Computed values

Within LDA, C11b Cr2Al(1 1 0) (thickness t = 8.3 Å) (remark: doubtful: it includes the strain energy of another functional's geometry) is found to have a surface energy γ of 2.65 J/m^2.